Computed values

## bare platinum(111), reaction Ru(acac)3 → C15H20O6Ru* + H* (by C-H scission; Ru(acac)3 = tris(acetylacetonato)ruthenium), 1.67 nm² supercell
r²SCAN+rVV10 results
remark: this method missed its lab check on barriers
ΔE‡ relative to the separated reactants: -1.74 eV

## amorphous HfO2 surface with an OH density of 6.7 nm⁻², reaction [C7H8N]* + HfCl4 → Cl* + [C7H8N]HfCl3 at a full inhibitor layer of p-toluidine (bound by toluidine + OH* → C7H8N* + H2O; 4.2 per nm²), 1.19 nm² supercell
r²SCAN+rVV10 results
remark: not checked against measurements; an unconfirmed saddle; one patch of a glass that a learned potential made
ΔE‡ relative to the separated reactants: 0.79 eV
transition-state energy relative to the adsorbed state: 1.17 eV

## bare copper(111), reaction [C2H3O2]* + Ru(EtCp)(dmpd) → dmpd* + [C2H3O2]Ru(EtCp)* (Ru(EtCp)(dmpd) = (2,4-dimethylpentadienyl)(ethylcyclopentadienyl)ruthenium) at a full inhibitor layer of acetic acid (bound by AcOH → C2H3O2* + ½ H2; 6.7 per nm²), 1.48 nm² supercell
rev-vdW-DF2//r²SCAN+rVV10 results
remark: not checked against measurements; a surface atom is drawn up, over an unknown barrier; from a constrained structure, not a true saddle
ΔE‡ relative to the separated reactants: 4.03 eV
transition-state energy relative to the adsorbed state: 4.41 eV

## TiN(100) (clean surface), reaction Co(CO)3(NO) → Co(CO)3* + NO* at a full inhibitor layer of butanethiol (bound by BuSH → C4H9S* + ½ H2; 5.6 per nm²), 1.78 nm² supercell
r²SCAN+rVV10 results
remark: not checked against measurements; other bonds change too; the inhibitors move aside, over an unknown barrier; the reference layer relaxed to a lower form; the top is only an upper limit; the top may be a constrained point on the way into the layer
ΔE‡ relative to the separated reactants: 2.04 eV
increase in TS energy caused by the inhibitor, relative to the uninhibited surface, each at its best site: 3.36 eV

## bare Ir(111), reaction Ru(tmm)(CO)3 → C7H5O3Ru* + H* (by C-H scission; Ru(tmm)(CO)3 = tricarbonyl(trimethylenemethane)ruthenium) at a full inhibitor layer of aniline (bound by aniline → aniline*; 1.3 per nm²), less one molecule per cell,, 1.59 nm² cell
r²SCAN+rVV10 results
remark: not checked against measurements
ΔE‡ relative to the separated reactants: -3.34 eV
transition-state energy relative to the adsorbed state: 0.06 eV
increase in TS energy caused by the inhibitor, relative to the uninhibited surface, each at its best site: -0.36 eV
E(adsorbed products) − E(separated reactants): -3.84 eV

## bare Ru(0001), reaction HfCp2Me2 → C12H15Hf* + H* (by C-H scission; HfCp2Me2 = bis(cyclopentadienyl)dimethylhafnium) at a full inhibitor layer of (dimethylamino)trimethylsilane (bound by SiMe3(NMe2) → SiC5H14N* + ½ H2; 1.9 per nm²), less one molecule per cell,, 1.57 nm² cell
r²SCAN+rVV10 results
remark: not checked against measurements; an unconfirmed saddle; the inhibitors move aside, over an unknown barrier
ΔE‡ relative to the separated reactants: -1.31 eV
transition-state energy relative to the adsorbed state: 0.31 eV
increase in TS energy caused by the inhibitor, relative to the uninhibited surface, each at its best site: 0.07 eV

## amorphous SiO2 surface with an OH density of 4.1 nm⁻², reaction CCTBA → Co2(CO)5(C6H10)* + CO (CCTBA = dicobalt hexacarbonyl tert-butylacetylene), 1.45 nm² supercell
ωB97M-V//r²SCAN+rVV10 results
remark: r2SCAN+rVV10 missed its lab check on barriers; an approximate top, which may be no true saddle; an unconfirmed saddle; its electronic state is in doubt; one patch of a glass that a learned potential made; the saddle may be that of another motion; the slab has a lower form
ΔE‡ relative to the separated reactants: 0.32 eV

## hydroxylated m-ZrO2(-111) with 4.5 bridging OH/nm², reaction [C2H3O2]* + HfCl4 → Cl* + [C2H3O2]HfCl3* at a full inhibitor layer of acetic acid (bound by AcOH + OH* → C2H3O2* + H2O; 4.5 per nm²), less one molecule per cell,, 1.33 nm² supercell
rev-vdW-DF2//r²SCAN+rVV10 results
remark: not checked against measurements; a higher saddle may lie on the way; an unconfirmed saddle
ΔE‡ relative to the separated reactants: -1.58 eV
transition-state energy relative to the adsorbed state: 0.27 eV

## bare molybdenum(110), reaction CoCp2 → Co(C5H5)* + C5H5* (CoCp2 = bis(cyclopentadienyl)cobalt), 1.12 nm² supercell
rev-vdW-DF2//r²SCAN+rVV10 results
remark: r2SCAN+rVV10 missed its lab check on barriers; from a constrained structure, not a true saddle
ΔE‡ relative to the separated reactants: -2.94 eV

## NiAl(110) (clean surface), reaction [C6H6N]* + Ru(EtCp)2 → EtCp* + [C6H6N]Ru(EtCp) (Ru(EtCp)2 = bis(ethylcyclopentadienyl)ruthenium) at a full inhibitor layer of aniline (bound by aniline → C6H6N* + ½ H2; 4.3 per nm²), 0.92 nm² supercell
rev-vdW-DF2//r²SCAN+rVV10 results
remark: not checked against measurements; a structure isn't fully relaxed; a surface atom is drawn up, over an unknown barrier; from a constrained structure, not a true saddle
ΔE‡ relative to the separated reactants: 4.59 eV
transition-state energy relative to the adsorbed state: 5.29 eV

## amorphous Al2O3 surface with an OH density of 7.2 nm⁻², reaction [C6H5FN]* + MoCl5 → Cl* + [C6H5FN]MoCl4 at a full inhibitor layer of FC6H4NH2 (bound by FC6H4NH2 + OH* → C6H5NF* + H2O; 3.6 per nm²), less one molecule per cell,, 1.11 nm² supercell
r²SCAN+rVV10 results
remark: not checked against measurements; from a constrained structure, not a true saddle; one patch of a glass that a learned potential made; the products lie above the transition state; the slab has a lower form
ΔE‡ relative to the separated reactants: -0.49 eV

## CoSi2(111) (bare, Si-Co-Si termination), reaction Hf(NMe2)4 → C8H23HfN4* + H* (by C-H scission; Hf(NMe2)4 = tetrakis(dimethylamido)hafnium) at a full inhibitor layer of aniline (bound by aniline → C6H6N* + H*; 3.6 per nm²), 1.10 nm² supercell
optB88-vdW//r²SCAN+rVV10 results
remark: not checked against measurements; from a constrained structure, not a true saddle
ΔE‡ relative to the separated reactants: 3.06 eV
transition-state energy relative to the adsorbed state: 4.06 eV
increase in TS energy caused by the inhibitor, relative to the uninhibited surface, each at its best site: 4.84 eV

## bare tungsten(110), reaction [C4H7O]* + MoF6 → F* + [C4H7O]MoF5* at a full inhibitor layer of butanal (bound by butanal → C4H7O* + ½ H2; 4.0 per nm²), 1.48 nm² supercell
r²SCAN+rVV10 results
remark: not checked against measurements; the top may be a constrained point on the way into the layer
ΔE‡ relative to the separated reactants: -0.82 eV

## bare Co(0001), reaction C4H7O* + H2 → butanal + H* at a full inhibitor layer of butanal (bound by butanal → C4H7O* + ½ H2; 6.1 per nm²), 1.47 nm² cell
r²SCAN+rVV10 results
remark: this method missed its lab check on layers' densities and losses; a higher saddle may lie on the way; the reference surface relaxed to a lower form; the surface rearranged as it relaxed
ΔE‡ relative to the separated reactants: 0.46 eV

## amorphous WO3 with 4.1 OH per nm² (a model of tungsten's native oxide), carrying the product of Mo(C6H6)2 → Mo(C6H6)* + C6H6, reaction Mo(C6H6)* + H2 → Mo(H2)* + C6H6, 1.46 nm² cell
HSE06-D3(BJ)//r²SCAN+rVV10 results
remark: not checked against measurements; a lower path may exist; one patch of a glass that a learned potential made; the precursor's own reaction is doubtful; the products lie above the transition state; the reference surface relaxed to a lower form
ΔE‡ relative to the separated reactants: 0.68 eV

## disordered RuO2 layer on Ru(0001), with 3.8 OH per nm² (a model of ruthenium's native oxide), reaction O-H* + Ru(EtCp)2 → O-Ru(EtCp)* + EtCpH (Ru(EtCp)2 = bis(ethylcyclopentadienyl)ruthenium) at a full inhibitor layer of aniline (bound by aniline + OH* → C6H6N* + H2O; 3.8 per nm²), less one molecule per cell,, 1.57 nm² supercell
optB88-vdW//r²SCAN+rVV10 results
remark: not checked against measurements; its electronic state is in doubt; one patch of a glass that a learned potential made
ΔE‡ relative to the separated reactants: 0.76 eV
transition-state energy relative to the adsorbed state: 2.31 eV
increase in TS energy caused by the inhibitor, relative to the uninhibited surface, each at its best site: 0.67 eV
E(adsorbed products) − E(separated reactants): 0.28 eV
overall energy change of reaction from isolated reactants to isolated products: 0.82 eV

## wurtzite CoO(0001) with 5.7 bridging OH per nm² (a model of cobalt's native oxide), reaction [C2H3O2]* + MoCl5 → Cl* + [C2H3O2]MoCl4* at a full inhibitor layer of acetic acid (bound by AcOH + OH* → C2H3O2* + H2O; 5.7 per nm²), 1.40 nm² cell
HSE06-D3(BJ)//r²SCAN+rVV10 results
remark: not checked against measurements; from a constrained structure, not a true saddle; its electronic state is in doubt; the top may be a constrained point on the way into the layer
ΔE‡ relative to the separated reactants: 0.85 eV

## OH/H-terminated Si0.5Ge0.5(100) (Si-OH and Ge-H on every dimer, alternating from side to side along the row), reaction Ge-H* + Ru(tmm)(CO)3 → Ge-Ru(CO)3(tmm·H)* (Ru(tmm)(CO)3 = tricarbonyl(trimethylenemethane)ruthenium) at a full inhibitor layer of (dimethylamino)trimethylsilane (bound by SiMe3(NMe2) + H* → SiC3H9* + C2H7N; 3.3 per nm²), 1.22 nm² supercell
optB88-vdW//r²SCAN+rVV10 results
remark: not checked against measurements; a structure isn't fully relaxed; from a constrained structure, not a true saddle; one random arrangement of the alloy
ΔE‡ relative to the separated reactants: 4.09 eV
transition-state energy relative to the adsorbed state: 4.71 eV
increase in TS energy caused by the inhibitor, relative to the uninhibited surface, each at its best site: 3.21 eV

## amorphous Si3N4 with 4.3 NH2 and 4.3 NH per nm², reaction N-H* + Hf(NMe2)4 → N-Hf(NMe2)3* + HNMe2 (Hf(NMe2)4 = tetrakis(dimethylamido)hafnium) at a full inhibitor layer of pinacolborane (bound by HBpin + H* → BC6H12O2* + H2; 1.7 per nm²), 1.16 nm² cell
optB88-vdW//r²SCAN+rVV10 results
remark: not checked against measurements; its edge-sharing tetrahedra may be unusually reactive; one patch of a glass that a learned potential made; the slab has a lower form
ΔE‡ relative to the separated reactants: 0.33 eV
transition-state energy relative to the adsorbed state: 1.51 eV
increase in TS energy caused by the inhibitor, relative to the uninhibited surface, each at its best site: 1.27 eV
E(adsorbed products) − E(separated reactants): 0.24 eV
overall energy change of reaction from isolated reactants to isolated products: 0.84 eV